| Crystal | Symmetry | Case | Method | Remark | Result |
|---|---|---|---|---|---|
| Ge1 Mg2 Sb4 Si1 | I-4, No. 82 | - | r²SCAN+D3(BJ)-ATM | without LO-TO splitting | highest phonon wavenumber at q = 0 (without LO–TO splitting) 336 cm⁻¹ |
| S1 Se2 Sn5 Te2 | R3m, No. 160 | keeping the Pb5SSe2Te2 lattice | PET-OMat-S (machine-learned potential) | without LO-TO splitting | highest phonon wavenumber at q = 0 (without LO–TO splitting) 184 cm⁻¹ |
| S5 Se1 Sn2 Zr1 | P3m1, No. 156 | +1.6% biaxial strain parallel to (0001) | DFT (LDA) | - | strain energy Es 5.318 meV per atom; average in-plane stress (tensile positive) 2.380 GPa |
| Bi1 S4 Se2 Y3 | Pm, No. 6 | - | PET-OMAD-S+D3(BJ) (machine-learned potential) | - | mean atomic volume 24.5 Å3/atom |
| N1 Ni1 Ti3 | Cmcm, No. 63 | keeping the Zr3NiN lattice | optPBE-vdW | - | electronic DOS in a window of about ±0.2 eV centered on the Fermi energy 0.937 states/eV per atom |
| ordered MoSi0.75Ge0.25 | C2/m, No. 12 | - | DFT-PBEsol | doubtful: it relaxed to a cell whose proportions differ from the given one's by over 8% | calculated energy band gap 0.00 eV |
| Ag3SO4F | P-43m | - | TPSS | - | enthalpy of formation -0.78 eV atom⁻¹ |
| ordered MgSe0.5Te0.5 | P3m1, No. 156 | at p = 3 GPa | DFT-r2SCAN | without LO-TO splitting | highest phonon wavenumber at q = 0 (without LO–TO splitting) 323 cm⁻¹ |
| Ca2 Mg1 O6 Te1 | C2/m, No. 12 | - | r²SCAN+D3(BJ)-ATM | - | enthalpy of formation -2.59 eV atom⁻¹ |
| Cs1 Ga1 S2 | R-3m, No. 166 | keeping the CsScS2 lattice | DFT-PBEsol | - | softest optical mode frequency at q = 0 (negative if unstable) 50.53 cm⁻¹; direction-averaged optical dielectric constant 6.711; mean long-wavelength refractive index 2.591 |
| Au2 Pt1 | C2/m, No. 12 | - | rMS-RPBEl | - | electronic DOS in a window of about ±0.2 eV centered on the Fermi energy 0.543 states/eV per atom |
| ordered Cd0.25Zn0.75Se | R3m, No. 160 | at p = 3 GPa | DFT-r2SCAN | without LO-TO splitting | highest phonon wavenumber at q = 0 (without LO–TO splitting) 250 cm⁻¹ |